With TASK, we obtain for an S vacancy with added N near the interface of amorphous Al2O3 on monolayer MoS2 (1.5 Å into the monolayer MoS2 from interface 1) (remark: one site in one model; the same calculation in HSE06 missed its lab check) a trap energy above the valence band of 1L MoS2, +1/0 transition of 0.23 eV and a trap energy above the valence band of 1L MoS2, 0/-1 transition of 0.80 eV. Calculations on an S vacancy with added 2 H near the interface of amorphous HfO2 on monolayer MoS2 (1.5 Å into the monolayer MoS2 from interface 1) with TASK (remark: one site in one model; one charge is only metastable; the passivant doesn't stay bonded at the defect; its depth differs with its charge; the same calculation in HSE06 missed its lab check) yield a trap energy above the valence band of 1L MoS2, +3/+2 transition of -0.02 eV. With HISS, we obtain for V_O near the a-SiO2/1L-MoS2 interface (4.1 Å into the amorphous SiO2 from interface 1, at a site bonded to 2 Si) (remark: one site in one model; a metastable level in HSE06; includes a wider rearrangement of the stack; the same calculation in HSE06 missed its lab check) a trap energy above the valence band of 1L MoS2, +2/+1 transition of 1.02 eV.